First-principles data

rhombohedral Au6CuSn12 [R-3, #148], (0001) surface, 7.6 Å film; HSE06; theoretical Eg 0.00 eV
rhombohedral LaRh2NiGa4 [R-3m, #166]; r²SCAN; D(E) averaged from about 0.2 eV below to about 0.2 eV above EF 0.438 states/eV per atom
In2Ga2P3As, (11-20)-cut slab, about 10 Å thick (on the ordered crystal's own axes), with N for the outermost As; r²SCAN; electron affinity (EA) 3.86 eV
monoclinic ZnCdTaN3 [C2/m, #12]; PBEsol; mean Cd–neighbor distance (6 nearest neighbors) 2.413 angstrom; mean Zn–neighbor distance (6 nearest neighbors) 2.291 angstrom